When the step along [001] on the (110) surface of WSi2 (C11b structure, unreconstructed, one layer high, from the vicinal (530) surface with terraces 9.1 Å wide) is calculated with GGA-PBEsol (remark: the same calculation in r2SCAN+rVV10 missed its lab check), the step formation energy E$_{step}$ per unit cell along the step is 1121 meV and the E$_{step}$ per unit length is 143.3 meV/Å.
When P_ad on the Al/Sc-terminated (111) facet of Al$_{3}$Sc is calculated with r2SCAN+rVV10//rev-vdW-DF2 (remark: the same calculation in rev-vdW-DF2 missed its lab check), the formation energy relative to PH$_{3}$(g) and H$_{2}$(g) is -1.46 eV.
We ran rev-vdW-DF2//r2SCAN+rVV10 on HCl adsorbate on the clean (110) face of rutile-structured SnO$_{2}$ (coverage 0.78 per nm², reacted: split into Cl (on Sn) and H (on O), 1 Cl-H bond opened) (remark: not checked against measurements; depends on the slab's thickness) and found that its energy change on reactive adsorption of the gas-phase molecule (negative if exothermic) is -2.12 eV.
When aqueous-phase Si–Si bond scission by water (aided by NH$_{3}$) in the Si(SiH$_{3}$)$_{2}$(OH)-SiH$_{3}$ cluster model of Si (3 additional explicit water molecules, 1 M etchant, associative mechanism) is calculated with PBE0-D3(BJ)/SMD//B3LYP-D4 (remark: this method missed its lab check; the change with temperature is unreliable; rough, as its top isn't a saddle), the log10 of the pseudo-first-order Eyring rate constant per bond in s⁻¹ at 80 °C and 1 mol/L etchant is -1.2.
When Si-Ge bond oxidation in an aqueous medium with H$_{2}$O$_{2}$ as the oxidizing agent (SiGe represented by a Si(SiH$_{3}$)$_{2}$(OH)-GeH$_{3}$ cluster) (3 more waters included explicitly, 1 mol dm⁻³ etchant, oxidation proceeds stepwise) is calculated with ωB97M-V/C-PCM//B3LYP-D4 (remark: this method missed its lab check; ωB97M-V's barriers for Ge and SiGe are far above those from measured etch rates), the largest free energy barrier at 25 °C measured from the reactants or any preceding minimum is 89.0 kJ mol⁻¹ and the log10 of the pseudo-first-order Eyring rate constant per bond in s⁻¹ at 25 °C and 1 mol/L etchant is -2.8.
When the second transition state in the aqueous cleavage of the Si-N bond of SiH2(NH2)-NHSiH3 (a cluster model of hydrogen-rich nitride or polysilazane) by HF2⁻ (3 further explicit waters, etchant at 1 mol/L, associative path; at this point: Si-F forms) is calculated with B3LYP-D4/C-PCM, the distance between the central Si and the leaving N is 1.763 Å, the imaginary frequency (absolute value) is 93 cm^-1, the length of the partially formed Si-F bond is 2.437 Å and the angle between the forming bond and the leaving-group bond is 172 °.
When CH3N(CH)CCH adsorbed on Al/Co-terminated CoAl(110) is calculated with rev-vdW-DF2 (remark: this method missed its lab check), the formation energy referenced to gas-phase CH$_{4}$, NH$_{3}$ and H$_{2}$ is 4.29 eV.
When the gas-phase dissociation InMe(NH2) → In(NH2) + CH3 is calculated with ωB97M-V//ωB97X-D3(BJ) (remark: not checked against measurements), the bond dissociation energy at 0 K is 0.82 eV.